crystal  system  theory  remark  avg. bond length (stretching bonds) [angstrom]
alpha-cristobalite SiO2 (101) surface carrying 4.9 × 10¹⁴ single silanols/cm²  band of the antisymmetric C-H stretch of CH2 bonded to C and N (2 modes per cell) at the reacting site after the step O-SiMe3* + SiH2(NEt2)2 → O-SiH2(NEt2)* + SiMe3(NEt2) (earlier: SiMe3(NMe2) binds at O-H and loses NMe2 as HNMe2), cell covering 1.6 square nanometres  DFT (PBEsol)  the product may have lower forms  1.106